With TASK, we obtain for an O vacancy near the interface of Al2O3 on In-terminated InP(001) (3.3 Å into the amorphous Al2O3 from interface 2, the lower cation-terminated (001) face of InP against Al2O3, at a site bonded to 3 Al) (remark: one site in one model; shallow levels aren't counted; a nearby site is lower; a lower state of another sort isn't counted; includes a wider rearrangement of the stack; a lower structure may be missing) a stable charge with the Fermi level at the VBM of InP of 2 e and a stable charge with the Fermi level at the CBM of InP of 0.00 e.